{"formula": "orthorhombic Ba1 Mg2 Mn1 Te4", "sg": "Cmcm, #63", "xc": "r²SCAN+rVV10", "electric field gradient (EFG) V_zz at barium nuclei [×10²¹ V/m²]": -3.11, "quadrupole asymmetry parameter for barium": 0.29, "absolute value of the nuclear quadrupole coupling constant of barium [MHz]": 17.8, "position of the highest-frequency peak in the barium NQR spectrum [MHz]": 9.01, "electric field gradient (EFG) V_zz at magnesium nuclei [×10²¹ V/m²]": 0.39, "quadrupole asymmetry parameter for magnesium": 0.41}
{"formula": "tetragonal Co2 Ni9 Zn1", "sg": "P4/mmm, #123", "xc": "r²SCAN", "Co–Ni nearest-neighbor distance [Å]": 2.44, "shortest Ni–Ni distance [Å]": 2.47, "Ni–Zn nearest-neighbor distance [Å]": 2.47}
{"formula": "orthorhombic N9 Si3 Y5", "sg": "Cmce, #64", "xc": "r²SCAN", "theoretical smallest direct band-gap energy E_g,dir [eV]": 2.37}
{"formula": "MgTi2Rh5B2", "sg": "P4/mbm", "xc": "r²SCAN", "absolute value of the nuclear quadrupole coupling constant of titanium [MHz]": 11.5, "position of the highest-frequency peak in the titanium NQR spectrum [MHz]": 2.36, "electric field gradient (EFG) V_zz at boron nuclei [×10²¹ V/m²]": 0.35, "quadrupole asymmetry parameter for boron": 0.75, "absolute value of the nuclear quadrupole coupling constant of boron [MHz]": 0.342, "position of the highest-frequency peak in the boron NQR spectrum [MHz]": 0.186}
{"formula": "monoclinic Ir1 Mg1 Rh4", "sg": "C2/m, #12", "xc": "r²SCAN", "reflectivity (450 nm) [%]": 72, "reflectivity (550 nm) [%]": 74, "reflectivity (633 nm) [%]": 76, "reflectivity (650 nm) [%]": 77}
{"formula": "LaNiN3", "sg": "Cmmm", "xc": "r²SCAN", "La-5d N(E_F) per eV per La atom": 0.052, "La-4f N(E_F) per eV per La atom": 0.020, "Ni-3d N(E_F) per eV per Ni atom": 0.17, "N-2p N(E_F) per eV per N atom": 0.10}
{"formula": "tetragonal Bi1 Pt12 Sn3", "sg": "P4/mmm, #123", "xc": "r²SCAN", "electric field gradient (EFG) V_zz at bismuth nuclei [×10²¹ V/m²]": 12.4, "quadrupole asymmetry parameter for bismuth": 0.00, "absolute value of the nuclear quadrupole coupling constant of bismuth [MHz]": 126, "position of the highest-frequency peak in the bismuth NQR spectrum [MHz]": 21.0}
{"formula": "rhombohedral As1 Bi2 Se1", "sg": "R-3m, #166", "xc": "r²SCAN+rVV10", "Bi–As nearest-neighbor distance [Å]": 2.96, "Bi–Se nearest-neighbor distance [Å]": 3.07}
{"formula": "monoclinic Ba4 O1 Sn2", "sg": "P21/m, #11", "xc": "r²SCAN", "ħω_p [eV]": 0.54, "r.m.s. Fermi speed [×10⁵ m/s]": 1.98, "ρ_0λ product [×10⁻¹⁶ Ω m²]": 363, "minimum plasma frequency [eV]": 0.42, "maximum plasma frequency [eV]": 0.65, "resistivity–mean free path product along the best axis [×10⁻¹⁶ Ω m²]": 263}
{"formula": "monoclinic P4 Pm1 U2 Y1", "sg": "P2/m, #10", "xc": "r²SCAN", "largest sphere-integrated spin magnetic moment (4f moments omitted) [μB]": 2.24}
{"formula": "tetragonal Ga1 Mg2 Y1", "sg": "P4/mmm, #123", "xc": "r²SCAN", "electric field gradient (EFG) V_zz at gallium nuclei [×10²¹ V/m²]": 6.69, "quadrupole asymmetry parameter for gallium": 0.00, "absolute value of the nuclear quadrupole coupling constant of gallium [MHz]": 27.7, "position of the highest-frequency peak in the gallium NQR spectrum [MHz]": 13.8}
{"formula": "Sc3TaPt12", "sg": "P4/mmm", "xc": "r²SCAN", "elastic stiffness constant C11 [GPa]": 336, "elastic stiffness constant C12 [GPa]": 180, "elastic stiffness constant C13 [GPa]": 181, "elastic stiffness constant C33 [GPa]": 330, "elastic stiffness constant C44 [GPa]": 128, "elastic stiffness constant C66 [GPa]": 129}